First-principles data

DFT-LDA gives D023 ZrAl<sub>3</sub> an electronic density of states near the Fermi level (within about 0.4 eV) of 0.274 states/eV per atom.